Compound; Case; Theory; Shortest bond from adsorbate C to surface Mo [Å]
CoCp(CO)2 adsorbed on Mo(110), with half a layer of O in threefold hollows (2×1); coverage 0.89 per nm², intact; vdW-DF2; 2.25